Calculations on SnSrSeS (space group Pmm2) with HSE06 + spin-orbit coupling yield an intrinsic charge-carrier density (ni, 300 K) of 3.7e+14 cm^-3, an intrinsic charge-carrier density (ni, 600 K) of 1.1e+17 cm^-3 and an intrinsic charge-carrier density (ni, 900 K) of 1e+18 cm^-3.
Calculations on Cu2GeO3 (space group Imm2) with HSE06 + spin-orbit coupling yield an intrinsic charge-carrier density (ni, 900 K) of 5.7e+16 cm^-3.
With r²SCAN + spin-orbit coupling, we obtain for Ba4As2S (space group I-42d) an intrinsic charge-carrier density (ni, 900 K) of 3.5e+16 cm^-3.
Calculations on In2Te2S (space group C2/m) with HSE06 + spin-orbit coupling yield an intrinsic charge-carrier density (ni, 900 K) of 1.3e+15 cm^-3.